Computed values

## amorphous Al2O3 on amorphous InGa3Zn2O8, model's only Zn atom bonded to five O in the amorphous InGa3Zn2O8 in a stack
PBEsol on HSE06 geometries results
remark: atoms' shifts narrowly missed their lab check; one small model of the interface
initial-state XPS shift of the Zn 2p line relative to its mean position within the amorphous InGa₃Zn₂O₈: 0.05 eV